Computed values

| Compound | Space group | Theory | Remark | Result |
|---|---|---|---|---|
| C21H19P | P1, triclinic | HSE06 hybrid DFT | - | calculated least direct gap 3.74 eV; calculated band gap with spin-orbit coupling 3.60 eV |
| Ba2CrO4 | P21/c | r²SCAN+U | - | calculated least direct gap 2.05 eV |
| C8H34Al2N6O16P4 | P-1, triclinic | HSE06 hybrid DFT | - | calculated least direct gap 7.20 eV; calculated band gap with spin-orbit coupling 7.16 eV |
| PuPaCl5 | P2_1/m, monoclinic | HSE06 hybrid DFT | - | calculated least direct gap 0.68 eV |
| C12H16MoO7P | P-1, triclinic | HSE06 hybrid DFT | - | calculated least direct gap 3.18 eV; calculated band gap with spin-orbit coupling 3.17 eV |
| Al3CsP6O20 | Aea2, orthorhombic | r2SCAN meta-GGA | - | calculated least direct gap 6.32 eV |
| ZnTlBr3 | P1, triclinic | HSE06 hybrid DFT | - | calculated least direct gap 4.51 eV; calculated band gap with spin-orbit coupling 4.03 eV; calculated least direct gap with spin-orbit coupling 4.07 eV |
| AuLuS2 | P6_3/mmc, hexagonal | HSE06 hybrid DFT | - | calculated least direct gap 2.77 eV; calculated band gap with spin-orbit coupling 2.31 eV; calculated least direct gap with spin-orbit coupling 2.61 eV |
| BaN2F | Pmmn, orthorhombic | HSE06 hybrid DFT | - | calculated least direct gap 0.22 eV |
| K2OsCOBr5 | Pnma | HSE06 hybrid DFT | - | calculated least direct gap 1.98 eV |
| C13H10N2O2 | P-1, triclinic | HSE06 hybrid DFT | - | calculated least direct gap 4.00 eV; calculated band gap with spin-orbit coupling 3.98 eV |
| SnZnSi2O6 | C2/c, monoclinic | HSE06 hybrid DFT | - | calculated least direct gap 4.35 eV; calculated band gap with spin-orbit coupling 4.24 eV; calculated least direct gap with spin-orbit coupling 4.33 eV |
| PuPaAc2N6 | P2_1/c, monoclinic | HSE06 hybrid DFT | - | calculated least direct gap 1.93 eV |
| MnB2O4 | C2/c | HSE06 hybrid DFT | - | calculated least direct gap 5.89 eV |
| PdBr2 | C2/c | r²SCAN+rVV10 | - | calculated least direct gap 1.23 eV |
| CuBa2Ge2O7 | P-42_1m, tetragonal | HSE06 hybrid DFT | - | calculated least direct gap 3.98 eV |
| Mg3PtO8B2 | C2/m, monoclinic | HSE06 hybrid DFT | - | calculated least direct gap 4.30 eV; calculated band gap with spin-orbit coupling 4.17 eV; calculated least direct gap with spin-orbit coupling 4.32 eV |
| PdCa3Sb2 | Pnma, orthorhombic | HSE06 hybrid DFT | - | calculated least direct gap 0.68 eV; calculated band gap with spin-orbit coupling 0.58 eV; calculated least direct gap with spin-orbit coupling 0.66 eV |
| Na5InS4 | P21/m | HSE06 hybrid DFT | - | calculated least direct gap 3.06 eV; calculated band gap with spin-orbit coupling 3.05 eV |
| Co2AgKCl6 | C2/c, monoclinic | r²SCAN+U+rVV10 | - | calculated least direct gap 2.42 eV |
| EuPb3I8 | R-3m, rhombohedral | HSE06 hybrid DFT | - | calculated least direct gap 2.20 eV |
| SnHgBrCl | Pm, monoclinic | r²SCAN+rVV10 | - | calculated least direct gap 1.72 eV; calculated band gap with spin-orbit coupling 1.26 eV |
| NdPr4N5 | I4, tetragonal | HSE06 hybrid DFT | 4f levels left out | calculated least direct gap 0.65 eV |
| AuCsS3 | C2/c, monoclinic | HSE06 hybrid DFT | - | calculated least direct gap 3.01 eV; calculated band gap with spin-orbit coupling 2.88 eV; calculated least direct gap with spin-orbit coupling 2.97 eV |